Computed values

Ru2FePb (110) in Fm-3m, 4.4 Å slab | DFT (r2SCAN) | calculated band gap: 0.00 eV
LiSbO2 in P4mm, sheet, 3 layers | rev-vdW-DF2 | calculated band gap: 0.99 eV
GeO2 (100) in P43212, 7.5 Å slab | hybrid DFT (HSE06) | calculated band gap: 4.47 eV [experimental value: bulk GeO2 (rutile, P42/mnm): band gap 4.6 eV]
Fe3Co (010) in Cmmm, 6.0 Å slab | DFT-LDA | calculated band gap: 0.00 eV
ordered SnS1.5Se0.5 in Pm, atomically thin sheet, 1-layer-thick film | DFT-LDA | calculated band gap: 0.94 eV
ordered Sn1.2Ge1.6Si0.2C in Pm | RPBE | calculated band gap: 0.00 eV
Al2TaNbO8 in Immm | HSE06@PBE | calculated band gap: 3.56 eV
W2S3O3 in Fmmm | HSEsol | calculated band gap: 0.00 eV
ordered W0.5Mo0.5GeSi (100) in Cmmm, 7.0 Å slab | DFT (PBE) | calculated band gap: 0.00 eV
low cristobalite (SiO2), (001) facet, 8.8 Å slab | HSE06@PBE | calculated band gap: 5.41 eV [experimental value: bulk SiO2 (phase not stated): band gap 9.0 eV (300 K)]
GaAl4Sb5 in R3m, (11-20) surface, 8.7 Å film | DFT-LDA | calculated band gap: 0.67 eV [experimental value: Al0.8Ga0.2Sb (alloy, F-43m): band gap 1.49 eV (300 K, cast ingot, p-type 8.6e17 to 2.8e18 cm-3, optical)]
Mg2SnZnO4 in Cmmm | hybrid DFT (HSE06) | calculated band gap: 0.67 eV